| compound | system | functional | remark | ΔE_seg,FS from substitutional bulk W, minimum-energy site on either fracture surface, negative if bound [eV] |
|---|---|---|---|---|
| S impurity at the Sigma 3 (112) symmetric tilt boundary about [1-10] in bcc W | one segregated atom for every 0.74 nm² of boundary | r²SCAN | not checked against measurements | -5.64 |